{"formula": "bare monoclinic HfO2(001)", "case": "O atom (bonded to 2 O) of intact adsorbed O3, coverage 0.95 per nm²", "xc": "r2SCAN+rVV10", "remark": "the surface is metastable, as it has a lower form; at best metastable, as a reacted form is lower; a bond of the surface opens", "shortest O-O bond distance [Å]": 1.32, "maximum bond distance r_max(O–O) [Å]": 1.51, "height above the topmost non-hydrogen atom of the adsorbate-free surface [Å]": 1.4}